First-principles data

Q: What does DFT (r2SCAN) give for TiFe5 in Cmmm?
A: The absorptive part of the interband relative permittivity at 3 eV is 18 and the absorptive part of the interband relative permittivity at 5 eV is 6.9.

Task: estimate the DFT (r2SCAN) result for Ag2 Ga5 Mg4 in P2/m, no. 10.
Answer: absorptive part of the interband relative permittivity at 0.5 eV 151, absorptive part of the interband relative permittivity at 0.75 eV 90, absorptive part of the interband relative permittivity at 1 eV 70, absorptive part of the interband relative permittivity at 1.25 eV 44, absorptive part of the interband relative permittivity at 1.5 eV 32 and absorptive part of the interband relative permittivity at 2 eV 22

Q: What does DFT (r2SCAN) give for Y2Ni3CuAl4 in P-4m2?
A: The absorptive part of the interband relative permittivity at 0.5 eV is 93, the absorptive part of the interband relative permittivity at 0.75 eV is 40, the absorptive part of the interband relative permittivity at 1 eV is 23, the absorptive part of the interband relative permittivity at 1.25 eV is 17, the absorptive part of the interband relative permittivity at 1.5 eV is 15 and the absorptive part of the interband relative permittivity at 2 eV is 12.

Task: estimate the DFT (r2SCAN) result for half-Heusler MgCuBi in F-43m, no. 216.
Answer: absorptive part of the interband relative permittivity at 3 eV 27 and absorptive part of the interband relative permittivity at 5 eV 7.3